Simulation summary

According to r2SCAN, NiCd (Fd3̄m) has a density ρ of 9.33 g/cc, a ΔE vs. competing phases of 15 meV/atom, a cohesive energy per atom of 2.87 eV/atom and a density of states at the Fermi energy of 0.59 per eV per atom. According to r2SCAN, Nb₈V (I4/mmm) has a density ρ of 8.31 g/cc, a ΔE vs. competing phases of 24 meV/atom, a cohesive energy per atom of 6.22 eV/atom and a density of states at the Fermi energy of 1.23 per eV per atom. According to r2SCAN+rVV10, Ag₂HgGeS₄ (I4̄) has an atomic volume of 22.8 Å³ per atom. According to r2SCAN+rVV10, Ge₃Sb₄Te₃ (R3m) has a bulk modulus of 32 GPa.